Simulation summary

bare W(110) vs. amorphous Si3N4 (4.3 nm⁻² NH2, 4.3 nm⁻² NH), initial uptake of trichloro(cyclopentadienyl)hafnium after the inhibitor acetic acid (100 Pa; a full layer wherever it stays), precursor supplied at 10 Pa | transition-state theory on optB88-vdW//r²SCAN+rVV10 (no better than guessing on published processes) (remark: r2SCAN+rVV10 missed its lab check on sticking probabilities; first steps on ideal surfaces, not a film's selectivity; one patch of a glass that a learned potential made; the limits are for a further step that takes 1 s or no time; the slab has a lower form; this approach missed its lab check on selectivity; uptake on Si3N4 may be too low; uptake on W(110) is rough) | lower estimate of log10 of the relative uptake rate, W(110) vs. Si3N4, at T = 150 °C -21.5 | lower estimate of log10 of the relative uptake rate, W(110) vs. Si3N4, at T = 250 °C -19.5 | lower estimate of log10 of the relative uptake rate, W(110) vs. Si3N4, at T = 350 °C -18.1 | upper bound of log_10(r_W(110)/r_Si3N4), r = uptake rate, at 150 °C -14.3 | upper bound of log_10(r_W(110)/r_Si3N4), r = uptake rate, at 250 °C -11.2 | upper bound of log_10(r_W(110)/r_Si3N4), r = uptake rate, at 350 °C -9.1